DFT results

r2SCAN+rVV10//rev-vdW-DF2 run on HCOOH(ads) → COOH(ads) + H(ads) on Mo(110) at a F precoverage of 7.1 nm⁻², 1.12 nm² cell (remark: the same calculation in rev-vdW-DF2 missed its lab check on clean surfaces' barriers; the barrier may be too high, as the path starts above the reactants' lowest state; the layer rearranges into a higher form than its reference, and a lower one may exist; any barrier to entering the layer is left out) finished: transition-state energy referenced to the vapour-phase reactant = -1.39 eV